Ga₂In₄Sr₃ (No. 12) was studied in SG4 (remark: doubtful: it includes the strain energy of another functional's geometry), where its formation energy per atom equals -0.4 eV atom⁻¹. an ordered AlP₀.₈Sb₀.₂(010) slab (No. 8) (film 7.9 angstroms in thickness) was studied in PBEsol, where its theoretical smallest direct gap equals 1.215 eV.